Calculated properties

| Formula | Theory | Remark | Standard electrode potential relative to the standard hydrogen electrode (SHE) [V] |
|---|---|---|---|
| redox pair [CuF<sub>2</sub>(H<sub>2</sub>O)<sub>4</sub>]⁺/[CuF<sub>2</sub>(H<sub>2</sub>O)<sub>4</sub>]⁰ (aqueous, n = 1) | LC-ωPBE-D3(BJ)/SMD//B3LYP-D4 with no outer waters and a literature proton hydration energy | the same calculation in ωB97M-V/SMD missed its lab check; the method's mean absolute error on like measurements is 0.44 V | 2.84 |